Computed values

Q: What does r2SCAN-D4//PBE0-D3(BJ) give for the gas-phase reaction Zn(C2H5)(dmap) → Zn(C2H5)(CH3) + CH3N(CH3)CH2CHO (dmap: 1-dimethylamino-2-propoxide) (remark: not checked against measurements)?
A: The reaction enthalpy at 298 K is 158.7 kJ/mol.

Task: estimate the r2SCAN meta-GGA result for an In atom (bonded to 6 O; 3.00 Å from the defect) at interstitial H (charge +1; as a hydroxyl; nearest metals In at 2.5 Å, In at 2.6 Å, In at 2.7 Å, In at 2.9 Å and In at 3.0 Å) in In-Zn-O in the amorphous phase (In:Zn at. ratio 5:1) (remark: not checked against measurements; a learned potential made the glass; without the cell's charged background, about 0.2 eV higher per unit of positive charge; with the core hole its sign may differ).
Answer: initial-state In 1s binding-energy shift (relative to its element's mean in the defect-free film) -0.20 eV and initial-state In 1s binding-energy shift (relative to the same atom without the defect) -0.12 eV

Task: estimate the scalar-relativistic Hartree-Fock result for an isolated pair of neutral Cd and Re atoms (lowest electronic state found, relative to the separate atoms) (remark: not checked against measurements; lacks spin-orbit coupling, which matters here).
Answer: interaction energy (1.8 Å apart) 13.24 eV, interaction energy (2 Å apart) 6.756 eV, interaction energy (2.2 Å apart) 3.559 eV, interaction energy (2.4 Å apart) 1.971 eV, interaction energy (2.6 Å apart) 1.172 eV and interaction energy (2.8 Å apart) 0.678 eV

Q: What does ωB97M-V//ωB97X-D3(BJ) give for gaseous TaMe5 (name: pentamethyltantalum) (remark: not checked against measurements)?
A: The vertical ionization energy is 8.96 eV, the adiabatic ionization energy (the cation is rearranged) is 7.64 eV, the vertical electron affinity is 0.20 eV, the adiabatic electron affinity is 0.51 eV and the anion vertical detachment energy is 0.86 eV.